Within transition-state theory on r²SCAN+rVV10, the reaction O-H* + RuCp2 → O-Ru(C5H5)* + CpH (RuCp2 = bis(cyclopentadienyl)ruthenium) on non-crystalline SiO2 with 4.1 surface OH groups per square nanometer (1.45 nm² supercell, gas pressure 10 Pa) (remark: not checked against measurements; includes a surface proton's move; one patch of a glass that a learned potential made; the reference surface relaxed to a lower form; the slab has a lower form) is found to have a −kB d ln k_des/d(1/T) of the gaseous product at 250 °C of 1.00 eV, a log10(A_des / s⁻¹) for the gaseous product at 250 °C of 18.0 and a log10 of the first-order rate constant for desorption of the gaseous product in s⁻¹ at 250 °C of 8.3. The reaction OH* + AcOH → OAc* + H2O (AcOH = acetic acid) on non-crystalline HfO2 with 6.7 surface OH groups per square nanometer (1.19 nm² supercell, gas pressure 10 Pa) was studied in transition-state theory on optB88-vdW//r²SCAN+rVV10 (remark: not checked against measurements; one patch of a glass that a learned potential made; with estimated vibrations), where its −kB d ln k_des/d(1/T) of the gaseous product at 250 °C equals 0.37 eV and its log10 of the first-order rate constant for desorption of the gaseous product in s⁻¹ at 250 °C equals 12.4. The reaction C5H7O2* + H2 → Hacac + H* at a full inhibitor layer of acetylacetone (enol) (bound by Hacac + NH2* → C5H7O2* + NH3; 3.4 per nm²) on a-Si3N4 with an areal density of 4.3 per nm² for NH2 and 4.3 per nm² for NH (1.16 nm² supercell, gas pressure 10 Pa) was studied in transition-state theory on ωB97M-V//r²SCAN+rVV10 (remark: r2SCAN+rVV10 missed its lab check on layers' densities and losses; its edge-sharing tetrahedra may be unusually reactive; one patch of a glass that a learned potential made; the slab has a lower form), where its −kB d ln k_des/d(1/T) of the gaseous product at 250 °C equals 0.67 eV and its log10 of the first-order rate constant for desorption of the gaseous product in s⁻¹ at 250 °C equals 10.7.